Calculated properties

compound	symmetry	theory	width of the hyperbolic region [eV]	⟨ε_2^inter⟩ (800–2500 nm)
Zn6IrCa2	No. 164	r2SCAN	0.00	49
HfInS2	No. 160	r2SCAN	0.50	17
Ga5Pt3Ca2	No. 72	r2SCAN	0.00	39
Ag2PtMg3	No. 123	r2SCAN	0.00	31
Cu2Pd10La	No. 69	r2SCAN	0.00	44
Zn2Ir7Y3	No. 166	r2SCAN	0.00	55
Mg3NiPd2	P4/mmm	r2SCAN	0.00	21
Au2Ga2Bi	I4/mmm	r2SCAN	0.00	57